First-principles data

Formula  Space group  Functional  Result
RbMnBi  P4/nmm  r2SCAN+rVV10  electron density-of-states effective mass 0.14 m_0; CB effective density of states at 300 K 1.3e+18 cm^-3; energy difference from the first conduction band to the next with the same spin 0.35 eV; hole eff. mass 0.70 m_0; hole density-of-states effective mass 2.4 m_0; hole effective density of states (Nv) at 300 K 9.3e+19 cm^-3
LuSc(BO3)2  R-3  r2SCAN shifted to the HSE06 gap  direct absorption edge (α = 1 μm⁻¹) 6.67 eV; theoretical offset of the absorption onset above the band gap 0.08 eV; direct absorption edge (α = 10 μm⁻¹) 7.07 eV; α$_{direct}$ at λ = 589 nm 0.00 per μm; theoretical maximum power conversion efficiency of a 0.5 μm thick solar cell from direct absorption 0.0 %
orthorhombic AlF$_6$FrMn  Imma  r2SCAN+U shifted to the HSE06 gap  index of refraction for a-polarized light (589 nm) 1.50; refractive index for 589 nm light polarised parallel to the b-axis 1.50; real part of the refractive index for E ∥ c at 589 nm 1.49
tetragonal Ge$_4$MnPt$_3$Y$_2$  P$\bar{4}$m2  r2SCAN meta-GGA  maximum sphere-projected spin moment 3.72 μB
hexagonal CPTiV  P$\bar{6}$m2  r2SCAN meta-GGA  abs(C$_Q$) for V 1.76 MHz; highest V NQR frequency 0.377 MHz; V$_{zz}$ at the C nucleus 0.20 ×10²¹ V/m²; (V$_{xx}$ − V$_{yy}$)/V$_{zz}$ at the C site 0.00
orthorhombic B$_2$HfTa  Amm2  r2SCAN meta-GGA  bare Drude plasma energy 5.09 eV; minimum unscreened plasma energy over polarizations 3.65 eV; lowest plasmon energy 21.89 eV; total solar absorptance of an opaque surface 48 %; VLT (10 nm film) 26 %; hyperbolic spectral bandwidth Δ(ħω) 0.19 eV
tetragonal Fr$_4$HfS$_4$  I$\bar{4}$2m  r2SCAN+rVV10  electron density-of-states effective mass 0.38 m_0; CB effective density of states at 300 K 5.8e+18 cm^-3; energy separation to the next conduction band 0.87 eV; hole eff. mass 2.5 m_0; hole density-of-states effective mass 4.5 m_0; hole effective density of states (Nv) at 300 K 2.4e+20 cm^-3
orthorhombic BiP$_2$Sc$_4$  Cmcm  r2SCAN meta-GGA  ⟨q$_{Bader}$⟩(Sc) 1.45 e; ⟨q$_{Bader}$⟩(Bi) -1.73 e; ⟨q$_{Bader}$⟩(P) -2.03 e
monoclinic BrClN$_2$Sr$_4$  P2/m  r2SCAN shifted to the HSE06 gap  refractive index in the long-wavelength limit 2.07; high-frequency dielectric constant ε$_∞$ 4.30; 589 nm refractive index 2.18; long-wavelength birefringence 0.015; birefringence at 589 nm 0.014; Abbe value 11
monoclinic Ag$_2$Au$_6$Cu  C2/m  r2SCAN meta-GGA  E$_f$ -0.04 eV atom⁻¹
rhombohedral AlN  R3m  r2SCAN meta-GGA  effective mass of conduction electrons within the a–b plane 0.44 m_0; electron effective mass along c 0.60 m_0
orthorhombic CaNi$_2$Si$_4$Y  Amm2  r2SCAN meta-GGA  wavelength of the dip in reflectivity 690 nm; reflectivity at the bottom of the spectral dip 40 %